crystal & case & method & remark & result \\
\hline
low quartz (silicon(IV) oxide) & Si vacancy (V_Si), spin-polarized, total moment 1 μB at charge state -1 and 0 μB at charge state -2, not the lowest-energy structure but a metastable one at charge state -2 & DFT (r2SCAN) & one charge is never the lowest (negative U); such barriers missed their lab check, and real ones can be far lower & electron capture barrier Eb (classical, CCD, initial charge state q = -1) 0.83 eV; Marcus barrier for conduction-band electron capture by the -1 charge state 0.88 eV; ΔEb for h⁺ capture (Marcus), initial charge state -2 1.17 eV \\
amorphous InGaZnO4 & Zn atom (bonded to 4 O at 1.93 to 2.03 Å) (the lower in coupling of 2 such), defect-free, quenched sample 8 & DFT (r2SCAN) & such values missed their lab check; a learned potential made the glass & ⁶⁷Zn quadrupole coupling constant (C_Q) -14.0 MHz; electric field gradient asymmetry parameter 0.76 \\